crystal	symmetry	theory	remark	top optical phonon [cm-1]
TiHfCN	#166	MACE-MPA-0 (machine-learned potential)	without LO-TO splitting	634
ordered InTe0.5Se0.5	#186	rev-vdW-DF2	without LO-TO splitting	204
ordered NbW0.5Mo0.5	#65	PET-MAD-S 1.6 (machine-learned potential)	without LO-TO splitting	203
CoCuAl	#216	GGA-PBEsol	without LO-TO splitting	314
Hf4Al2CN	P-3m1	PET-OMat-S (machine-learned potential)	without LO-TO splitting	612
CoPtCu	#156	MACE-MPA-0 (machine-learned potential)	without LO-TO splitting	234
potassium yttrium tetrafluoride	#166	GGA-PBE	without LO-TO splitting	434
Si5CGe4	#160	MACE-MPA-0 (machine-learned potential)	without LO-TO splitting	637